Simulation summary

* HfZrCN (Pmm2): DFT-HSE06 minimum optical phonon frequency ω_min at the Γ point (imaginary modes negative) 135.0 cm⁻¹
* C40 VSi2 (P6222), +1.5% shear strain between [11-20] and [1-100]: DFT-PBEsol minimum optical phonon frequency ω_min at the Γ point (imaginary modes negative) 156.3 cm⁻¹
* δ-NbNi3, biaxial ε∥ = +1.6%, (010) plane: DFT-PBEsol minimum optical phonon frequency ω_min at the Γ point (imaginary modes negative) 134.0 cm⁻¹
* Ca2LaTaO6 (R-3), -0.8% biaxial strain in the (0001) plane: DFT-PBEsol minimum optical phonon frequency ω_min at the Γ point (imaginary modes negative) 116.8 cm⁻¹, relative permittivity εr (electronic contribution, averaged over directions) 4.436, directionally averaged long-wavelength refractive index 2.106, signed birefringence (nε − nω) 0.003
* NbTa3Si2 (Fmm2): DFT-PBEsol minimum optical phonon frequency ω_min at the Γ point (imaginary modes negative) 110.9 cm⁻¹, λep 0.343, electron mean free path at 300 K 5.032 nm
* Sc2S3 (R-3): r2SCAN+D3(BJ) minimum optical phonon frequency ω_min at the Γ point (imaginary modes negative) 131.5 cm⁻¹, relative permittivity εr (electronic contribution, averaged over directions) 7.051, directionally averaged long-wavelength refractive index 2.655, signed birefringence (nε − nω) -0.121
* chalcopyrite CuAlS2 (I-42d), +2% uniaxial strain along [001]: DFT-r2SCAN minimum optical phonon frequency ω_min at the Γ point (imaginary modes negative) 83.56 cm⁻¹, relative permittivity εr (electronic contribution, averaged over directions) 6.008, directionally averaged long-wavelength refractive index 2.451, signed birefringence (nε − nω) 0.005; vs measured: unstrained CuAlS2 (chalcopyrite, I-42d): refractive index = 2.4
* CaZnSn (P6_3mc), pressure: 1.5 GPa: PET-MAD-S 1.6 (machine-learned potential) minimum optical phonon frequency ω_min at the Γ point (imaginary modes negative) 92.10 cm⁻¹